According to LAK on r2SCAN geometries, an O atom (bonded to 3 Ga; 2.87 Å from the defect) at an O vacancy holding two H (charge 0; as two H on metals; the missing O was bonded to 3 Ga; nearest metals Ga at 1.7 Å, Ga at 2.1 Å, Ga at 2.9 Å, Ga at 3.2 Å and Ga at 3.5 Å) in amorphous-phase Ga₂O₃ (remark: such values missed their lab check; a learned potential made the glass) has a nuclear quadrupole coupling constant C_Q of ¹⁷O of 6.04 MHz. According to r²SCAN, Al solute atom at an Ti lattice site near the I2 SF on (0001) of Ti (P6₃/mmc) (remark: this method probably overstates the magnetism) has a nearest-neighbour distance of Al at the site closest to the fault plane of 2.879 Å, a distance between Al and its closest neighboring atom, far from the fault of 2.848 Å and a relaxation volume far from the fault of -2.4 Å³. According to rev-vdW-DF2, an ordered monolayer of C6H6O (R-OH → RO* + ½ H2, R = phenyl) on pristine (110) facet of Mo (4.09 molecules per nm², 2 per cell) (remark: this kind of calculation missed its lab check; such tilts were far too large; a ring has leant over, and binds through its carbons) has an average angle between the molecular tails and the surface normal of 50 deg. At the r2SCAN+rVV10 level, the reaction Si-CH3 + CH3OH → Si-OCH3 + CH4 of one molecule with one Si-CH3 bond in porous carbon-doped oxide (SiCOH) with a methyl-to-silicon ratio of 2:3 (Si₂₇C₁₈O₄₅H₅₄ supercell) (at one 1.84 Å bond picked for a low transition state, with the attacked Si bonded to 3 O and 1 C, and the leaving C to 3 H and 1 Si at angles of 110°, 111° and 111° to the bond, at the transition state) (remark: the glass is a bond-switching model) shows an imaginary-mode wavenumber with the rest of the host held rigid of 1083 cm^-1, an interatomic distance from the attacked Si center to the leaving-group C of 2.16 Å, a d(Si–O) between the attacked atom and the O from the molecule of 1.79 Å, a separation of the migrating hydrogen from the molecule-derived oxygen of 1.12 Å and a C(leaving)–H(transferred) distance of 1.50 Å.